## Ge4Ni3Pt (Pmc2_1), under uniaxial strain of +4.5% in the [100] direction
WC results
electronic DOS in a window of about ±0.4 eV centered on the Fermi energy: 0.326 states/eV per atom
uniaxial tensile stress (negative in compression): 3.939 GPa

## CoH6Ti2Y (Amm2)
LDA results
mean atomic volume: 8.2 Å³ per atom

## Fe3Co2Mn (P4/mmm)
PET-OMat-S (machine-learned potential) results
mean atomic volume: 11.4 Å³ per atom

## BiNaO6Ti2 (P4mm), at 4 GPa
LDA results
mean atomic volume: 11.3 Å³ per atom

## ReS4Tl (I4_1/amd), at 3 GPa
GGA-PBE results
remark: doubtful
electron effective mass: 0.61 mₑ

## Li2NbO6Ta (R3)
GGA-PBEsol results
remark: doubtful
mh* (harmonic average over directions): 2.121 mₑ

## WN (P63mc), +2% uniaxial strain along [0001]
LDA results
calculated band gap Eg: 0.00 eV

## AlB5N6 (Amm2)
GFN1-xTB (tight binding) results
remark: doubtful: it relaxed to a cell whose proportions differ from the given one's by over 8%
mean atomic volume: 10.9 Å³ per atom